Within binary-encounter-Bethe (BEB) theory on Hartree-Fock orbitals with an ωB97M-V threshold, gaseous NiS (name: nickel monosulfide) (remark: not checked against measurements) is found to have a total electron-impact ionization cross section at 70 eV of 7.25 Å², a total electron-impact ionization cross section at 100 eV of 7.08 Å², a total electron-impact ionization cross section at 200 eV of 5.90 Å², a total electron-impact ionization cross section at 500 eV of 3.77 Å² and a total electron-impact ionization cross section at 1000 eV of 2.40 Å².
Ni at the Σ13 (510)[001] symmetric tilt grain boundary in bcc Mo (one solute atom per 0.76 nm²) was studied in r2SCAN meta-GGA (remark: not checked against measurements), where its free-surface segregation energy from a substitutional site in bulk Mo (negative if bound) (solute left where the cleavage finds it) equals -1.43 eV.
Within r2SCAN+rVV10, the reaction InMe3 → InMe2* + Me* (dissociative adsorption) on uncovered Ge(100)-p(2×2) with buckled surface dimers (1.28 nm² cell) (remark: not checked against measurements) is found to have a reaction energy (from the separated reactants to the product) of -2.38 eV and a reaction energy (from the separated reactants to the product, at the best site found) of -2.52 eV.
Within r2SCAN on HSE06 geometries, K_Al in AlN (aluminium nitride) (charge -1, spin 1/2, about Cs symmetry, nucleus: N with 4 Al at 1.86 to 1.90 Å, 2.73 Å from the atom with the most spin, mean of 2 alike) (remark: in a test radical the isotropic part was over 25% off the all-electron value) is found to have an isotropic ¹⁴N hyperfine coupling a of 5.36 MHz and an axial ¹⁴N hyperfine coupling b (A∥ = a + 2b) of 2.87 MHz.
Sc on Hf's site next to a vacancy of O in HfZrO4 (Pc) (polar orthorhombic phase, Hf and Zr in alternate (001) planes, charge +2, spin 1/2, on the O site with 2 Hf and 1 Zr at a mean 2.11 Å, about C1 symmetry, nucleus: Sc with 6 O at 2.05 to 2.24 Å, part of the defect, 2.24 Å from the atom with the most spin) was studied in PBEsol on HSE06 geometries (remark: not checked against measurements; the sign means little, as η is near 1), where its quadrupole coupling eQVzz/h of ⁴⁵Sc equals -31.3 MHz.
The Al_Ir–F_Ir pair (with F off-center) in Ir (iridium) (#225) (108-site supercell, 4.23 Å apart, on lattice sites 3.85 Å apart, sharing no host neighbours, F beside 3 Ir) was studied in r2SCAN meta-GGA, where its shortest F-Ir distance equals 2.28 Å and its displacement of F off the lattice site equals 0.64 Å.
Within rev-vdW-DF2, the band of the symmetric C-H stretch of CH3 bonded to Si (3 modes per cell) at the reacting site before the step O-SiMe3* + ZnEt2 → O-ZnEt* + SiMe3Et (earlier: SiMe3(NMe2) binds at O-H and loses NMe2 as HNMe2) on hydroxylated α-Al2O3(0001), with 15.3 bridging OH per nm² (1.4 nm² cell) (remark: not checked against measurements) is found to have an infrared intensity (per cell, field normal to the surface) of 2.0 km/mol.
Within HSE06 hybrid DFT, the (Mg_Ga + v_P) complex in GaP (gallium monophosphide) (charge -3, spin 1/2, about Cs symmetry) is found to have a net spin on all the Ga atoms of 0.56 electrons, a net spin on all the Mg atoms of 0.07 electrons and a net spin on all the P atoms of 0.38 electrons.